| compound | symmetry | system | functional | minimum Cl-Mo distance [Å] | minimum Cl-N distance [Å] | Cl–vacancy distance (vacancy on the nearest ideal N site) [Å] | separation between the chlorine atom and the closest vacant molybdenum lattice site [Å] |
|---|---|---|---|---|---|---|---|
| orthorhombic MoN (molybdenum mononitride) | Pnma, #62 | Cl at a vacancy trap on the Mo sublattice, Cl with 5 Mo and 6 N neighbors, host N shifted to off-lattice positions | r2SCAN meta-GGA | 2.34 | 2.68 | 0.38 | 1.8 |